compound	symmetry	case	functional	remark	result
MoMnFeZn	#216	-	PBEsol	-	formation energy 0.1 eV per atom
antimony triiodide	#12	in the unit cell of RuI₃	r2SCAN+rVV10	-	bulk modulus 54 GPa
Zr₃Pd₃Al₂Ga	#38	-	MACE-MPA-0 (machine-learned potential)	doubtful: it relaxed to a cell whose proportions differ from the given one's by over 8%	volume 18 Å³ per atom
SbNS₂F₆	#12	under an applied pressure of 1 GPa	mBJ	-	calculated smallest direct gap 3.140 eV
GdInS₂	#166	-	MS-B86bl	-	hole mass (harmonic mean over directions) 0.294 m_e; largest spin moment on one atom 6.826 μB
Co3AsO8	R-3m	at 20 GPa	PBEsol	-	density of states within about 0.4 eV of the Fermi level 0.660 states/eV per atom; spin polarisation near the Fermi level -65.66 %; largest spin moment on one atom 0.535 μB
Hf₂IrPdSi₂	#14	-	PBEsol	-	volume 16 Å³ per atom
Hg2Zn2S3Te	R3m	-1% biaxial strain in the (11-20) plane	PET-MAD-S 1.6 (machine-learned potential)	-	energy relative to the unstrained cell 1.301 meV/atom; mean in-plane stress, positive in tension -0.897 GPa